DFT results

With DFT (PBEsol), we obtain for the carbon-containing 86° asymmetric GB with boundary planes (8 -9 1 5) and (4 -3 -1 -15) in hcp ruthenium (lowest arrangement found, 3.86 solute atoms per nm²) (remark: not checked against measurements; the solute changed the boundary's structure) a segregation energy from its most stable site in bulk Ru (negative if bound) (mean per solute atom) of -1.66 eV.